At the LAK level, Ag2InGaSeTe3 (P1, triclinic) (remark: doubtful: it includes the strain energy of another functional's geometry) shows a ΔH_mix relative to Ag2In2SeTe3 (C2) and Ag2Ga2SeTe3 (C2) of 1.094 meV atom⁻¹.